Compound & Symmetry & Theory & Result \\
\hline
Ca2 Rh1 Si2 & C2/m & DFT (r2SCAN) & density 3.87 g/cm³; cohesive energy 4.55 eV/atom; states at Fermi level 0.387 per eV per atom \\
Br6 Ca1 Cu1 Y1 & C2 & r²SCAN+rVV10 & volume 31 Å³ per atom \\